{"compound": "GaN", "system": "F-on-N substitution adjacent to a Fe-on-Ga substitution (FN–FeGa), q = +2, S = 5/2, approximate Cs symmetry", "method": "DD-PBE0 on HSE06 geometries", "total spin population on the F atoms [electrons]": 0.07, "total spin population on the Fe atoms [electrons]": 4.07, "total spin population on the Ga atoms [electrons]": 0.11, "total spin population on the N atoms [electrons]": 0.75}
{"compound": "argutite (GeO2)", "system": "F-on-O substitution adjacent to an O vacancy defect (FO–VO), defect charge 0, electron spin 1/2, point symmetry close to C_2v", "method": "DD-PBE0 on HSE06 geometries", "total spin population on the F atoms [electrons]": 0.03, "total spin population on the Ge atoms [electrons]": 0.57, "total spin population on the O atoms [electrons]": 0.40}
{"compound": "rutile SnO2", "space_group": "P42/mnm", "system": "F on O's site next to In on Sn's site, charge +1, spin 1/2, about Cs symmetry", "method": "DD-PBE0 on HSE06 geometries", "total spin population on the F atoms [electrons]": 0.00, "total spin population on the In atoms [electrons]": -0.01, "total spin population on the O atoms [electrons]": 1.02, "total spin population on the Sn atoms [electrons]": -0.01}
{"compound": "monoclinic HfO2", "system": "F-on-O substitution adjacent to a Sc-on-Hf substitution (FO–ScHf), S = 1/2 center of charge -1 and roughly C1 symmetry, on the O site coordinated by 3 Hf at 2.08 Å on average", "method": "r2SCAN on HSE06 geometries", "total spin population on the F atoms [electrons]": 0.01, "total spin population on the Hf atoms [electrons]": 0.64, "total spin population on the O atoms [electrons]": 0.35, "total spin population on the Sc atoms [electrons]": 0.00}
{"compound": "HfZrO4", "space_group": "Pc", "system": "F on O's site next to Sr on Hf's site, polar orthorhombic phase, Hf and Zr in alternate (001) planes, charge 0, spin 1/2, on the O site with 2 Hf and 1 Zr at a mean 2.11 Å, about C1 symmetry", "method": "HSE06 hybrid DFT", "remark": "this charge is never the stable one; the defect's images may have set the spin's place", "total spin population on the F atoms [electrons]": 0.00, "total spin population on the Hf atoms [electrons]": -0.03, "total spin population on the O atoms [electrons]": 1.03, "total spin population on the Sr atoms [electrons]": 0.01, "total spin population on the Zr atoms [electrons]": -0.01}
{"compound": "hexagonal La2O3", "space_group": "P-3m1", "system": "F-on-O substitution adjacent to a Zr-on-La substitution (FO–ZrLa), S = 1/2 center of charge -1 and roughly C1 symmetry, on the O site coordinated by 6 La at 2.73 Å on average", "method": "HSE06 hybrid DFT", "remark": "the cell is far too small for this state", "total spin population on the F atoms [electrons]": 0.00, "total spin population on the La atoms [electrons]": 0.54, "total spin population on the O atoms [electrons]": 0.46, "total spin population on the Zr atoms [electrons]": 0.00}